DFT results

free-standing Hf0.5Zr0.5O2 slab (parent phase: monoclinic P21/c, orientation: (110), cation layers: 8), cations ordered in alternating Hf and Zr planes, 5 H2O per surface, in-plane cell area 38 Å² | r²SCAN+rVV10 (remark: this method missed its lab check) | surface formation energy (mean of both faces, relative to the crystal and free H2O at 0 K): -0.91 J m-2 | binding energy per adsorbed H2O relative to the pristine film (negative for favorable binding): -1.293 eV
unsupported 8-cation-layer ZrO2 (100) slab cleaved from the centrosymmetric orthorhombic Pbcn phase, indices in the a, b, c = 5.0, 5.6, 5.2 Å setting, adsorbate-free | one-shot HSE06 on r²SCAN+rVV10 orbitals and geometries (remark: not checked against measurements; the Pbcn crystal isn't quite a minimum; it may have no barrier to the lower form; only metastable) | surface formation energy (mean of both faces): 1.98 J m-2 | total energy relative to the bulk m-phase (P21/c): 558.5 meV per cation
a free-standing (110) film of 6 cation layers cut from tetragonal (P42/nmc) HfO2, indexed on a 3.6 × 3.6 × 5.2 Å cell, bare, held to its symmetry | r²SCAN+rVV10 (remark: not checked against measurements; keeps its phase only while its symmetry is held) | surface formation energy (mean of both faces): 2.29 J m-2 | total energy relative to the bulk m-phase (P21/c): 746.0 meV per cation | relative energy (vs. this slab's lowest-energy structure found): 191 meV per cation | absolute electrostatic potential energy difference between the vacuum regions on either side of the slab: 0.00 eV